Calculated properties

* tetragonal Sc$_2$HfRh$_5$B$_2$ (P4/mbm): DFT (r2SCAN) ⟨q$_{Bader}$⟩(Sc) 1.67 e, ⟨q$_{Bader}$⟩(Hf) 1.61 e, ⟨q$_{Bader}$⟩(Rh) -0.93 e, ⟨q$_{Bader}$⟩(B) -0.14 e
* tetragonal Ta$_2$VMo (P4/mmm): DFT (r2SCAN) ⟨q$_{Bader}$⟩(Ta) 0.20 e, ⟨q$_{Bader}$⟩(V) 0.27 e, ⟨q$_{Bader}$⟩(Mo) -0.66 e
* ScMnFe4 (F-43m): DFT (r2SCAN) ⟨q$_{Bader}$⟩(Sc) 1.51 e, ⟨q$_{Bader}$⟩(Mn) 0.29 e, ⟨q$_{Bader}$⟩(Fe) -0.45 e
* tetragonal Sr$_2$MgAg$_4$Al$_3$ (P-4m2): DFT (r2SCAN) ⟨q$_{Bader}$⟩(Sr) 1.39 e, ⟨q$_{Bader}$⟩(Mg) 1.41 e, ⟨q$_{Bader}$⟩(Ag) -1.58 e, ⟨q$_{Bader}$⟩(Al) 0.71 e
* tetragonal LaYRh$_4$Si$_4$ (P4/mmm): DFT (r2SCAN) ⟨q$_{Bader}$⟩(La) 1.55 e, ⟨q$_{Bader}$⟩(Y) 1.78 e, ⟨q$_{Bader}$⟩(Rh) -1.03 e, ⟨q$_{Bader}$⟩(Si) 0.20 e
* tetragonal LaFeGa$_6$ (P4/mmm): DFT (r2SCAN) ⟨q$_{Bader}$⟩(La) 1.43 e, ⟨q$_{Bader}$⟩(Fe) -0.13 e, ⟨q$_{Bader}$⟩(Ga) -0.22 e
* monoclinic IrPd$_3$Ge$_4$ (Pm): DFT (r2SCAN) ⟨q$_{Bader}$⟩(Ir) -0.72 e, ⟨q$_{Bader}$⟩(Pd) -0.34 e, ⟨q$_{Bader}$⟩(Ge) 0.43 e
* monoclinic Ce(AsO$_4$)Br (C2/m): DFT (r2SCAN) ⟨q$_{Bader}$⟩(Ce) 2.45 e, ⟨q$_{Bader}$⟩(As) 2.88 e, ⟨q$_{Bader}$⟩(O) -1.21 e, ⟨q$_{Bader}$⟩(Br) -0.51 e
* tetragonal LiThPdGe$_2$ (I-4m2): DFT (r2SCAN) ⟨q$_{Bader}$⟩(Li) 0.84 e, ⟨q$_{Bader}$⟩(Th) 1.75 e, ⟨q$_{Bader}$⟩(Pd) -0.87 e, ⟨q$_{Bader}$⟩(Ge) -0.86 e
* monoclinic C$_{16}$H$_8$Br$_2$O$_4$ (C2/c): r2SCAN+rVV10 ⟨q$_{Bader}$⟩(C) 0.23 e, ⟨q$_{Bader}$⟩(H) 0.13 e, ⟨q$_{Bader}$⟩(O) -1.15 e, ⟨q$_{Bader}$⟩(Br) -0.05 e
* orthorhombic ScRu$_4$Ga$_3$ (Pmmm): DFT (r2SCAN) ⟨q$_{Bader}$⟩(Sc) 1.50 e, ⟨q$_{Bader}$⟩(Ru) -0.69 e, ⟨q$_{Bader}$⟩(Ga) 0.42 e
* hexagonal ordered Ba$_{0.5}$Ca$_{0.5}$GaSi (P6$_3$/mmc): DFT (r2SCAN) ⟨q$_{Bader}$⟩(Ba) 1.16 e, ⟨q$_{Bader}$⟩(Ca) 1.37 e, ⟨q$_{Bader}$⟩(Ga) -0.43 e, ⟨q$_{Bader}$⟩(Si) -0.84 e
* orthorhombic Sc$_3$Pd$_4$Zn$_4$ (Immm): DFT (r2SCAN) ⟨q$_{Bader}$⟩(Sc) 1.64 e, ⟨q$_{Bader}$⟩(Pd) -1.27 e, ⟨q$_{Bader}$⟩(Zn) 0.04 e
* monoclinic AgAlP$_2$Se$_6$ (C2): r2SCAN+rVV10 ⟨q$_{Bader}$⟩(Ag) 0.38 e, ⟨q$_{Bader}$⟩(Al) 2.20 e, ⟨q$_{Bader}$⟩(P) 0.38 e, ⟨q$_{Bader}$⟩(Se) -0.56 e
* Ca3Ru4Sn4 (I-43m): DFT (r2SCAN) ⟨q$_{Bader}$⟩(Ca) 1.41 e, ⟨q$_{Bader}$⟩(Ru) -0.76 e, ⟨q$_{Bader}$⟩(Sn) -0.30 e
* rhombohedral In$_2$SnBr$_6$ (R3): r2SCAN+rVV10 ⟨q$_{Bader}$⟩(In) 1.14 e, ⟨q$_{Bader}$⟩(Sn) 1.20 e, ⟨q$_{Bader}$⟩(Br) -0.58 e
* NaNb4(PO4)6 (R-3): DFT (r2SCAN) ⟨q$_{Bader}$⟩(Na) 0.91 e, ⟨q$_{Bader}$⟩(Nb) 2.76 e, ⟨q$_{Bader}$⟩(P) 3.91 e, ⟨q$_{Bader}$⟩(O) -1.48 e
* hexagonal Ca$_2$NiGa$_3$ (P6$_3$/mmc): DFT (r2SCAN) ⟨q$_{Bader}$⟩(Ca) 1.29 e, ⟨q$_{Bader}$⟩(Ni) -0.71 e, ⟨q$_{Bader}$⟩(Ga) -0.63 e
* La3Ag5Zn6 (Immm): DFT (r2SCAN) ⟨q$_{Bader}$⟩(La) 1.47 e, ⟨q$_{Bader}$⟩(Ag) -0.73 e, ⟨q$_{Bader}$⟩(Zn) -0.13 e
* orthorhombic CaLa$_3$Ge$_2$ (Pmc2$_1$): DFT (r2SCAN) ⟨q$_{Bader}$⟩(Ca) 1.29 e, ⟨q$_{Bader}$⟩(La) 0.95 e, ⟨q$_{Bader}$⟩(Ge) -2.08 e
* CaPd2As2 (P4/mmm): DFT (r2SCAN) ⟨q$_{Bader}$⟩(Ca) 1.47 e, ⟨q$_{Bader}$⟩(Pd) -0.27 e, ⟨q$_{Bader}$⟩(As) -0.47 e
* cubic Pd$_4$InSb$_{12}$ (Im-3): r2SCAN+rVV10 ⟨q$_{Bader}$⟩(Pd) -0.51 e, ⟨q$_{Bader}$⟩(In) 0.41 e, ⟨q$_{Bader}$⟩(Sb) 0.13 e
* triclinic C$_{16}$H$_{16}$N$_2$O$_2$S (P-1): r2SCAN+rVV10 ⟨q$_{Bader}$⟩(C) 0.20 e, ⟨q$_{Bader}$⟩(H) 0.11 e, ⟨q$_{Bader}$⟩(O) -1.19 e, ⟨q$_{Bader}$⟩(N) -1.32 e, ⟨q$_{Bader}$⟩(S) 0.00 e
* orthorhombic Y$_3$Pd$_2$Ge$_3$ (Cmcm): DFT (r2SCAN) ⟨q$_{Bader}$⟩(Y) 1.70 e, ⟨q$_{Bader}$⟩(Pd) -1.09 e, ⟨q$_{Bader}$⟩(Ge) -0.97 e
* orthorhombic FrPH$_2$ (Pmmn): r2SCAN+rVV10 ⟨q$_{Bader}$⟩(Fr) 0.80 e, ⟨q$_{Bader}$⟩(P) 0.32 e, ⟨q$_{Bader}$⟩(H) -0.56 e
* orthorhombic Ba$_3$Ge$_2$Si (Pnma): DFT (r2SCAN) ⟨q$_{Bader}$⟩(Ba) 1.13 e, ⟨q$_{Bader}$⟩(Ge) -1.33 e, ⟨q$_{Bader}$⟩(Si) -0.73 e
* tetragonal ordered Sr$_{0.5}$Ca$_{0.5}$SnAs (P4mm): r2SCAN+rVV10 ⟨q$_{Bader}$⟩(Sr) 1.41 e, ⟨q$_{Bader}$⟩(Ca) 1.46 e, ⟨q$_{Bader}$⟩(Sn) 0.04 e, ⟨q$_{Bader}$⟩(As) -1.47 e
* La2MgSnO6 (P21/c): DFT (r2SCAN) ⟨q$_{Bader}$⟩(La) 2.15 e, ⟨q$_{Bader}$⟩(Mg) 1.76 e, ⟨q$_{Bader}$⟩(Sn) 2.52 e, ⟨q$_{Bader}$⟩(O) -1.43 e
* RaCo2N2 (I4/mcm): DFT (r2SCAN) ⟨q$_{Bader}$⟩(Ra) 1.40 e, ⟨q$_{Bader}$⟩(Co) 0.58 e, ⟨q$_{Bader}$⟩(N) -1.28 e
* orthorhombic TmAsS (Pnma): DFT (r2SCAN) ⟨q$_{Bader}$⟩(Tm) 1.89 e, ⟨q$_{Bader}$⟩(As) -0.55 e, ⟨q$_{Bader}$⟩(S) -1.34 e
* PbTi2O6 (C2/m): DFT (r2SCAN) ⟨q$_{Bader}$⟩(Pb) 2.20 e, ⟨q$_{Bader}$⟩(Ti) 2.36 e, ⟨q$_{Bader}$⟩(O) -1.15 e
* rhombohedral CaLa$_4$Al$_2$ (R-3m): DFT (r2SCAN) ⟨q$_{Bader}$⟩(Ca) 1.19 e, ⟨q$_{Bader}$⟩(La) 0.68 e, ⟨q$_{Bader}$⟩(Al) -1.96 e